According to r2SCAN, NdPaO4 in P4/mmm, no. 123 has a static dielectric constant of 25.7.
At the r2SCAN level, AuCu3-type YIn3 in Pm-3m shows a net magnetic moment of 0.00 μB/atom.
At the r2SCAN level, Sb5Te4 in C2/m, no. 12 shows a net magnetic moment of 0.00 μB/atom.
According to r2SCAN, KBaAlF6 in P63mc has a net magnetic moment of 0.00 μB/atom.
At the PBE level, Ba4CdSi6 in P-6m2, no. 187 shows a spin polarisation of the current, negative for the minority spin of 0.0 % and a ratio of the highest to the middle plasma frequency of 1.4.
At the HSE06 level, LiClO4 in Pnma, no. 62 shows a formation energy of -0.56 eV/atom. When it is measured, the formation enthalpy is -381 kJ/mol, or -0.6581 eV/atom (298.15 K).
At the r2SCAN level, 1T-TiTe2 in P-3m1 shows a phonon-limited resistivity at 300 K along the best direction of 62.66 μΩ cm, a ratio of the highest to the lowest resistivity by direction of 7.56, a phonon-limited resistivity at 77 K by Ziman's formula in r2SCAN of 15.27 μΩ cm, a rise of the phonon-limited resistivity with temperature at 300 K in r2SCAN of 0.354 % per K, a Drude lifetime of the electrons at 300 K in r2SCAN of 9.8 fs and a plasma energy in r2SCAN of 2.38 eV.
At the PBEsol level, ScTi2N3 in Immm shows a phonon-limited resistivity at 300 K along the best direction of 14.40 μΩ cm, a ratio of the highest to the lowest resistivity by direction of 1.26, a phonon-limited resistivity at 77 K by Ziman's formula of 0.92 μΩ cm, a rise of the phonon-limited resistivity with temperature at 300 K of 0.47 % per K, a Drude lifetime of the electrons at 300 K of 8.0 fs and a plasma energy in PBEsol of 6.19 eV.
According to r2SCAN, Ba4Zn(PO4)3 in P-3m1, no. 164 has a volume of 14.6 Å³/atom.
At the LDA against the same mixture level, RbKSn4 in F-43m, no. 216 (compare: mixture) shows an energy in LDA above the mixture of its competing phases of 7 meV per atom.
At the r2SCAN level, MgZn3Ti2O8 in Cc, no. 9 shows a volume of 10.7 Å³/atom.
According to an optimally tuned hybrid (PBE-based, with a spin-orbit correction), MgBAsO4 in Pnma, no. 62 has a calculated excess of the least direct gap over the band gap, by the optimally tuned hybrid of 0.14 eV.
According to HSE06, GaSe in C2/m, no. 12 has a calculated least direct gap of 2.28 eV. As measured, GaSe (ε, P-6m2) has a smallest direct gap of 2.03 eV (single crystal, optical absorption).
At the optB86b-vdW level, NH3F in R-3m, no. 166 shows a net magnetic moment of 0.00 μB/atom.
According to r²SCAN+rVV10, LiSnBr3 in P63 (remark: without LO-TO splitting) has a highest zone-center phonon frequency of 300 cm-1.
According to HSE06, Nd2Ti2O7 in P21/c, no. 14 (remark: 4f levels left out) has a calculated least direct gap of 4.62 eV.
According to r²SCAN+rVV10, SeBr2 in Pbcn, no. 60 has a volume of 29.4 Å³/atom.
According to r²SCAN+rVV10, BaSnTe2 in R-3m, no. 166 has a density of 5.65 g/cm³, an energy above competing phases of 73 meV/atom and a cohesive energy of 3.80 eV/atom.
According to r2SCAN, PbBeSiO4 in Cm, no. 8 has a lattice thermal conductivity in its best direction at 300 K by the Boltzmann equation in r2SCAN of 4.38 W/(m K), a free path beyond which half of the heat is carried at 300 K by the Boltzmann equation in r2SCAN of 2.8 nm, a mean lattice thermal conductivity with one isotope of each element at 300 K by the Boltzmann equation in r2SCAN of 3.39 W/(m K) and a share of the heat-carrying phonons' scattering that is by four-phonon collisions at 300 K by the Boltzmann equation in r2SCAN of 15 %.
At the r2SCAN level, LaAgCdAs2 in P3m1 shows an electronic permittivity by r2SCAN of 14.76.
At the the Bethe-Salpeter equation (on r²SCAN's bands, from G0W0's gap) level, Si(NH2)F3 in C2221, no. 20 (gap: G0W0) shows a calculated photon energy of the first bright exciton (counted from G0W0's gap) of 10.22 eV.
At the vdW-DF-cx level, LiNbTeO6 in P312 shows a formation energy of -1.84 eV/atom.
According to HSE06, LiBeSb in F-43m, no. 216 has a calculated band gap of 1.53 eV.
At the G0W0@r²SCAN level, LaF3 in P63/mmc, no. 194 shows a calculated excess of the least direct gap over the band gap by G0W0, before the exciton of 0.17 eV.